LiY2AuO2Te2 in P-4m2 (+2.4% uniaxial strain along [100], other dimensions held) was studied in r²SCAN (remark: without LO-TO splitting), where its highest zone-center phonon equals 461 cm-1.